- [TaO(C2HO4)(C2O4)(H2O)2] in aqueous solution, pentagonal bipyramidal, singlet, ligand bound by 4 carboxyl O, protonated at carboxyl O; ligand, in any protonation state: oxalate: B3LYP-D4/C-PCM with no outer waters shortest Ta–O(carboxyl) bond length 2.077 Å, maximum Ta–O(carboxyl) bond distance 2.252 Å, Ta–oxo bond length 1.743 Å, shortest Ta–O(water) distance 2.190 Å, longest Ta–OH2 bond length 2.325 Å
- aqueous-phase [Ta(C2O4)(OH)4]−, distorted octahedral, singlet, ligand bound by 2 carboxyl O; ligand, in any protonation state: oxalate: B3LYP-D4/C-PCM with no outer waters shortest Ta–O(carboxyl) bond length 2.127 Å, maximum Ta–O(carboxyl) bond distance 2.175 Å, shortest distance from Ta to a coordinated hydroxide oxygen 1.918 Å, d_max(Ta–OH) 1.955 Å